Simulation summary

ωB97M-V//ωB97X-D3(BJ) run on gas-phase dissociative electron attachment e⁻ + As(NH2)(NHtBu)2 → As(NHtBu)2⁻ + NH2 (remark: not checked against measurements) finished: thermochemical threshold energy at 0 K = 2.09 eV